SiOCH model surface of methylated a-SiO2 (2.8 Si-CH3/nm², 1.4 OH/nm²), reaction [C4H9O3P]H* + MoCl5 → [C4H9O3P]MoCl4* + HCl at a full inhibitor layer of butylphosphonic acid (bound by BuPO3H2 + OH* → PC4H10O3* + H2O; 0.7 per nm²), 1.45 nm² periodic slab model by r2SCAN+rVV10 (remark: one patch of a glass that a learned potential made; the slab may have a lower form) -> reacting H-Cl distance at the transition state 1.39 Å, reacting Mo-O distance at the transition state 1.98 Å, reacting O-H distance at the transition state 1.42 Å, reacting Mo-Cl distance at the transition state 3.82 Å